| Compound | Space group | Case | Functional | Result |
|---|---|---|---|---|
| Y2ScInN4 | P4/mmm | - | r2SCAN | E_form -1.44 eV atom⁻¹ |
| Pd-Pt-Ag compound Pd₄PtAg₄ | I4/mmm, no. 139 | +1% uniaxial deformation along [001] | HSE06 | cell volume per atom 16.0 Å^3/atom |
| Li₂PbGeS₄ | I4̄2m, no. 121 | +2.4% uniaxial deformation along [001] | PBEsol | lowest ω_opt(Γ) (< 0 if imaginary) 37.12 cm-1; average high-frequency dielectric constant 7.829; orientationally averaged refractive index in the long-wavelength limit 2.798; refractive index difference n_e − n_o -0.001 |
| TaTiCN | R3m, no. 160 | - | PBEsol | intrinsic resistivity at 300 K 14.6 micro-ohm cm |